Calculated properties

At the r2SCAN+rVV10 level, β-tin(II) selenide [Cmcm, No. 63] shows a ΔE_f of -0.46 eV per atom. When it is measured, the formation enthalpy is -94.5 kJ/mol (β, 298 K).
At the r2SCAN meta-GGA level, PtMg2La [Cmcm, No. 63] (spin-restricted) shows a ΔE_f of -0.76 eV per atom.
At the r2SCAN meta-GGA level, RuCa3O5 [P-1, No. 2] shows a ΔE_f of -2.53 eV per atom.
According to r2SCAN+U+rVV10, FeO2 (iron dioxide) [C2/m, No. 12] has a ΔE_f of -1.08 eV per atom.
At the r2SCAN+U level, ZnFeInO4 [P4122] shows a ΔE_f of -1.76 eV per atom.
According to HSE06 hybrid DFT, RuSr3O5 [P4/mbm, No. 127] has a ΔE_f of -2.29 eV per atom.
According to r2SCAN+U, FeMnBeO4 [Pnma, No. 62] has a ΔE_f of -2.17 eV per atom.
At the r2SCAN meta-GGA level, IrYB [P2_1/c, No. 14] shows a ΔE_f of -0.85 eV per atom.